DFT results

- UMn4P2 (P42/mnm), (001) surface, 5.4 Å film: GGA-PBEsol (remark: doubtful) total magnetic moment per atom 0.9 μB/atom
- Ca6AgGa5 (Cmmm), (010) surface, 15.3 Å film: r²SCAN workfunction 3.2 eV
- cadmium titanate (CdTiO$_3$) (Pmc2$_1$, #26), neutral V$_{\mathrm{Ti}}$ center, 40-atom simulation cell: r²SCAN total spin moment per cell 4 μB, largest local magnetic moment (spin contribution) 0.837 μB
- AgCNS (Pnnm, #58), Se$_{\mathrm{N}}$ center, 1 out of 8: vdW-DF-cx total spin moment per cell 1 μB, largest local magnetic moment (spin contribution) 0.483 μB
- zirconium disulfide (ZrS$_2$) (Fd-3m, #227): PET-OMAD-S (machine-learned potential) volume per atom 23 Å³/atom
- NbW$_3$ (Fm-3m, #225), neutral Nb$_{\mathrm{W}}$ center (next to 4 Nb and 4 W), 32-atom simulation cell: MS1 density of states N(E) averaged over approximately E$_F$ ± 0.4 eV 0.424 states/eV per atom
- Y$_6$Ru$_5$Ag, (001) slab, ~7 Å slab cut parallel to {110} of the cubic parent structure, with Rh occupying the outermost Ru sites: r²SCAN (remark: doubtful) density of states N(E) averaged over approximately E$_F$ ± 0.2 eV 0.604 states/eV per atom
- RbKAgP (Amm2, #38), Ca$_{\mathrm{Rb}}$ center, 1 out of 8: r²SCAN calculated max. energy gap near E$_F$ 1.372 eV, calculated gap between the highest occupied and lowest unoccupied levels 0.000 eV
- Ba4AgGe (C2/c), (001) surface, 9.2 Å film: HISS workfunction 2.3 eV
- pyrite-type SiN$_2$, Ru$_{\mathrm{Si}}$ center, 6.25% Ru-doped: HSE12 calculated max. energy gap near E$_F$ 3.239 eV, calculated gap between the highest occupied and lowest unoccupied levels 2.266 eV, total spin moment per cell 2 μB, largest local magnetic moment (spin contribution) 1.616 μB
- (10-10)-oriented Ti$_6$SnSb$_2$ surface (P-62m, #189), t$_{film}$ = 18.6 Å: DFT-LDA workfunction 4.0 eV
- monoclinic BaThP2O8 (C2/c, monoclinic), neutral antisite Th on the Ba sublattice, 48-atom cell, from the pure elements: optB86b-vdW (remark: doubtful: it includes the strain energy of another functional's geometry) defect formation enthalpy ΔH$_f$ 5.4 eV